Simulation summary

r²SCAN+rVV10//rev-vdW-DF2 run on reaction Sc(cyclo[C(CH2)CHCHCHCH])(MeCp)2* → Sc(MeCp)2* + cyclo[C(CH2)CHCHCHCH]* on Sc/Si-terminated ScSi(010) (axes c < a < b) (remark: the same calculation in rev-vdW-DF2 missed its lab check; an adsorbate's ring lies on the surface, and has nearly left its metal) finished: activation barrier from the adsorbed reactant = 0.58 eV